First-principles data

Formula  Symmetry  Method  Total magnetic moment per atom [μB/atom]
SnInSeBr  P4/nmm, no. 129  optB86b-vdW  0.0